At the r2SCAN meta-GGA level, Cs2K2O5Te (space group P42/mnm, No. 136) shows an rms vibrational amplitude of oxygen in the c direction at 298 K of 0.106 Å and a 298 K rms displacement ⟨u_⊥c²⟩^(1/2) of oxygen atoms of 0.138 Å.
According to r2SCAN + spin-orbit coupling, p-type conduction in AgBiS8Y4 (space group R3m, No. 160) has a Seebeck coefficient S at T = 300 K and doping concentration 1e+18 cm⁻³ of 582 μV/K, a Seebeck coefficient S at T = 300 K and doping concentration 1e+19 cm⁻³ of 384 μV/K, a Seebeck coefficient S at T = 300 K and doping concentration 1e+20 cm⁻³ of 188 μV/K and a Seebeck coefficient S at T = 300 K and doping concentration 1e+21 cm⁻³ of 43 μV/K.